DFT results

O$_3$ adsorbed on O-precovered Rh(211) with 7.5 O atoms per nm², cell cross-section 1.07 nm^2
functional: optB88-vdW//rev-vdW-DF2
remark: the same calculation in rev-vdW-DF2 missed its lab check on clean surfaces; a stray imaginary mode, so a lower structure may lie near; an adsorbed state may be short-lived; it may split as it lands
adsorption energy E$_{ads}$ (negative = bound): -2.08 eV
ΔE$_{ads}$ relative to the clean surface (positive = weaker adsorption): 1.04 eV

fluorinated wurtzite ZnO(10$\bar{1}$0) (F coverage 11.9 nm⁻²), surface F atom (bonded to Si of the adsorbate; 0.1 Å above the adsorbate-free surface's top heavy atom) beside reacted SiH2I2 (split into FH2ISi (with F from the slab, with no bond to the surface) and I (on Zn)), 0.75 nm⁻² coverage
functional: r2SCAN on r2SCAN+rVV10 geometries
remark: the surface is metastable, as it has a lower form; other products may be lower
Q$_{Bader}$ of F (ground state): -0.86 e
Bader charge of F with the core hole (hole charge included): -0.07 e

cerium-doped ZrO$_2$ in the polar Pca2_1 phase, Ce on 12.5% of cation sites, on a (001) polar-phase template at -2% epitaxial strain, in its own energetically favored orientation, one Zr$_{28}$Ce$_4$O$_{64}$ quasirandom configuration
functional: HSE06 on r2SCAN+rVV10 geometries
remark: not checked against measurements
energy relative to the polar o-phase (Pca2_1) film: -20.5 meV per formula unit

Si(100)-(2×1), with one Cl on each dimer atom, recoil ejection of SiCl from the surface, kick 25° from the outward normal at a random open azimuth to the group SiCl as a whole, which has 3 Si-Si bonds to the surface and whose Si lies 1.94 Å below the highest atom, 1.18 nm² cell at 0 K
functional: r2SCAN molecular dynamics
remark: not checked against measurements
estimated residual outward kinetic energy of SiCl after escape, for a recoil energy of 9.442 eV: 0.34 eV
estimated residual outward kinetic energy of SiCl after escape, for a recoil energy of 9.961 eV: 1.27 eV

the aqueous cleavage of the Y-O bond of Y(OH)2(H2O)-OSi(OH)3 (a cluster model of a silicate of Y) by HF, 3 further explicit waters, etchant at 1 mol/L, a path on which the metal first binds the new group
functional: ωB97M-V/SMD//B3LYP-D4
remark: this method missed its lab check; the metal has fewer neighbors than in many solids, so may react far more easily than its film; the metal may hold too few waters; ωB97M-V's barriers on metals are below measured ones; forms with a further bridge, which can be much lower, were left out
Δ‡G at 25 °C (greatest increase from the reactants or any preceding local minimum): 36.2 kJ mol⁻¹
log10 of the pseudo-first-order Eyring rate constant per bond in s⁻¹ at 25 °C and 1 mol/L etchant: 6.5

shorted parallel-plate capacitor made of (0001)-oriented WZ Al$_{0.67}$Sc$_{0.33}$N and (111)-oriented, titanium-terminated TiN electrodes, 8 cation planes thick, ordered alloy with zigzag chains of the rarer cation, rock-salt TiN strained to fit the film, abrupt single-domain model, with Ru in place of the metal of the electrode's first plane at its top interface, polarized away from the top interface, planes counted from the interface that the polarization points away from
functional: r2SCAN+rVV10
remark: not checked against measurements; the electrode is strained by up to 5.6%; an electrode reconstructed
polar cation–anion offset (out of plane, cation plane no. 7): 0.50 angstrom
polar cation–anion offset (out of plane, cation plane no. 8): 0.53 angstrom

Pt(MeCp)Me3 adsorbed on fluorinated bixbyite In2O3(111), with 3.4 bridging F per nm², intact molecule, surface coverage 0.56 nm^-2
functional: r2SCAN+rVV10
remark: not checked against measurements
adsorption energy (negative if bound): -1.27 eV

Bi/V(110), single adatom at a close-packed step
functional: transition-state theory on RPBE with PBEsol's prefactor
remark: the same calculation in r2SCAN+rVV10 missed its lab check on barriers; the adatom is metastable, as it's lower once it enters or rearranges the surface; the program warned about an electronic state; the prefactor is assumed, and may be tenfold off
interlayer mass-transport rate per path, exchange mechanism, downward, at 25 °C: 700000 s⁻¹
interlayer mass-transport rate per path, exchange mechanism, downward, at 100 °C: 1.2e+07 s⁻¹
interlayer mass-transport rate per path, exchange mechanism, downward, at 250 °C: 3e+08 s⁻¹
interlayer mass-transport rate per path, exchange mechanism, downward, at 400 °C: 1.8e+09 s⁻¹